Simulation summary

the reaction Mo(N(CH3)2)(NH3)* → Mo(HN(CH3)2)(NH2)* on Mo/N-terminated β-Mo2N(001) by r2SCAN+rVV10//rev-vdW-DF2 (remark: the same calculation in rev-vdW-DF2 missed its lab check) -> activation barrier from the adsorbed reactant 1.51 eV
the reaction Ru(cymene)(tmm)* → Ru(cyclo[C(CH(CH3)2)CHCHC(CH2)CHCH])(tmm)* + H* on Ru(0001) precovered with 10.1 H per nm², 1.59 nm² cell, cymene: p-cymene, tmm: trimethylenemethane by rev-vdW-DF2 (remark: this method missed its lab check on clean surfaces' barriers; the search may have missed a lower arrangement of the layer) -> activation barrier from the adsorbed reactant 0.18 eV, energy of the transition state less that on the clean surface, both relative to the gas 0.42 eV
Al(N(CH3)2)F* → Al(N(CH3)2)* + F* on Al-terminated RuAl(100) by optB88-vdW//rev-vdW-DF2 (remark: the same calculation in rev-vdW-DF2 missed its lab check) -> activation barrier from the adsorbed reactant 0.77 eV
the reaction MoCp(CO)2(NO)* → Mo(cyclo[CCHCHCHCH])(CO)2(NO)* + H* on Mo(110) by RPBE//rev-vdW-DF2 (remark: it probably has a faster way to split) -> activation barrier from the adsorbed reactant 2.31 eV, energy of the transition state relative to the gas-phase reactant -1.19 eV
bond scission in adsorbed AlH2(N(CH3)3) yielding the adsorbates AlH2 and N(CH3)3 on the W(110) facet by r2SCAN+rVV10//rev-vdW-DF2 (remark: the same calculation in rev-vdW-DF2 missed its lab check) -> activation barrier from the adsorbed reactant 1.31 eV
AlHCl2* dissociation to AlCl2* + H* on the Al3Sc(111) surface exposing both Al and Sc by rev-vdW-DF2 (remark: this method missed its lab check) -> activation barrier from the adsorbed reactant 0.07 eV, energy of the transition state relative to the gas-phase reactant -1.64 eV
dissociation of SiHN(C(CH3)(NCH3))(CH3)* into Me-amd* and SiH* on Co/Si-terminated CoSi(100), Me-amd: N,N'-dimethylacetamidinate by RPBE//rev-vdW-DF2 -> activation barrier from the adsorbed reactant 0.04 eV
reaction SiH3I* → SiH2I* + H* on Si-terminated ZrSi2(021) (axes c < a < b) by RPBE//rev-vdW-DF2 -> activation barrier from the adsorbed reactant 0.39 eV, energy of the transition state relative to the gas-phase reactant 0.47 eV
reaction Rh(acac)(cod)* → Rh(acac)* + cod* on Rh(111) precovered with 3.8 NH per nm², 1.57 nm² cell, acac: acetylacetonate, cod: 1,5-cyclooctadiene by rev-vdW-DF2 (remark: this method missed its lab check on clean surfaces' barriers; DFT didn't follow the whole path) -> activation barrier from the adsorbed reactant 2.14 eV, energy of the transition state relative to the gas-phase reactant 0.22 eV
TiHF* dissociation to TiF* + H* on the TiN(100) surface exposing both N and Ti by RPBE//rev-vdW-DF2 -> activation barrier from the adsorbed reactant 1.57 eV
surface reaction SiH(ads) → H(ads) + Si(ads) on Si-terminated C54-phase TiSi2(111) by RPBE//rev-vdW-DF2 -> activation barrier from the adsorbed reactant 0.37 eV
NiAl(110), Al/Ni-terminated: cyclo[C(CCH3)CHCHCHCH]* → cyclo[C(CCH3)CCHCHCH]* + H* by optB88-vdW//rev-vdW-DF2 (remark: the same calculation in rev-vdW-DF2 missed its lab check) -> activation barrier from the adsorbed reactant 0.57 eV
splitting of chemisorbed NbBr3 into adsorbed NbBr2 and a bromine adatom on Si-terminated NbSi2(10-12) by rev-vdW-DF2 (remark: this method missed its lab check; the surface itself rearranges) -> activation barrier from the adsorbed reactant 0.36 eV
CoH(PF3)4* → CoH(PF3)3* + PF3* on Al/Co-terminated CoAl(110) by r2SCAN+rVV10//rev-vdW-DF2 (remark: the same calculation in rev-vdW-DF2 missed its lab check; only an estimate, as no saddle converged; the slab's lower magnetic state isn't used; a reactant or product has no intact minimum; further bonds break past the saddle) -> activation barrier from the adsorbed reactant 1.14 eV, energy of the transition state relative to the gas-phase reactant 0.52 eV
Cl abstraction from SiCl3N(C(CH3)(NCH3))(CH3)* by the Si-terminated NiSi2(111) surface to give SiCl2N(C(CH3)(NCH3))(CH3)* and Cl* by rev-vdW-DF2 (remark: this method missed its lab check; a lower, chelated state may have been missed; the saddle is mainly another motion than the bond's breaking) -> activation barrier from the adsorbed reactant 0.29 eV
the reaction CH2C* → CH2* + C* on Si-terminated CoSi2(111) by RPBE//rev-vdW-DF2 (remark: the surface itself rearranges) -> activation barrier from the adsorbed reactant 1.67 eV
reaction Ti(N(CH3)2)(Cp)* → Ti(N(CH3)2)* + (Cp)* on Al-terminated Al3Ti(110) by RPBE//rev-vdW-DF2 (remark: the program warned about an electronic state) -> activation barrier from the adsorbed reactant 2.12 eV
CH3CHCH(ads) → CH3CCH(ads) + H(ads) on Al-terminated θ-phase CuAl2(001) by r2SCAN+rVV10//rev-vdW-DF2 (remark: the same calculation in rev-vdW-DF2 missed its lab check) -> activation barrier from the adsorbed reactant 1.16 eV
SiHF* -> SiF* + H* on δ-Ni2Si(100) with Ni termination, in the b < a < c setting by optB88-vdW//rev-vdW-DF2 (remark: the same calculation in rev-vdW-DF2 missed its lab check) -> activation barrier from the adsorbed reactant 0.27 eV
dissociation of adsorbed CH2NH into adsorbed CHNH and an adsorbed H atom on Si-terminated MnP-type RhSi(011) (axes b < a < c) by r2SCAN+rVV10//rev-vdW-DF2 (remark: the same calculation in rev-vdW-DF2 missed its lab check) -> activation barrier from the adsorbed reactant 0.69 eV, energy of the transition state relative to the gas-phase reactant -0.99 eV
the reaction SiIN(CH3)2* → SiN(CH3)2* + I* on Si-terminated tetragonal MoSi2(112) by r2SCAN+rVV10//rev-vdW-DF2 (remark: the same calculation in rev-vdW-DF2 missed its lab check) -> activation barrier from the adsorbed reactant 0.19 eV
hfac ligand loss on Ir(111) (IrO(hfac)* → IrO* + hfac*), hfac: hexafluoroacetylacetonate by RPBE//rev-vdW-DF2 (remark: the top lies below the separated reactants or products) -> activation barrier from the adsorbed reactant -0.04 eV
conversion of cyclo[CH(SiI3)CHCHCHCH]* to cyclo[CH(SiI2)CHCHCHCH]* + I* over PtSi(011) (Si-terminated, axes chosen so that b < a < c) by optB88-vdW//rev-vdW-DF2 (remark: the same calculation in rev-vdW-DF2 missed its lab check) -> activation barrier from the adsorbed reactant 0.61 eV, energy of the transition state relative to the gas-phase reactant -1.82 eV
dissociation of adsorbed SiH3SiHSiH3 into adsorbed SiH3SiH and SiH3 on the Si-terminated TaSi2(10-12) surface by r2SCAN+rVV10//rev-vdW-DF2 (remark: the same calculation in rev-vdW-DF2 missed its lab check; an adsorbate has partly split; the saddle has no imaginary mode on a rigid slab; the saddle is mainly another motion than the bond's breaking; further bonds break past the saddle) -> activation barrier from the adsorbed reactant 0.27 eV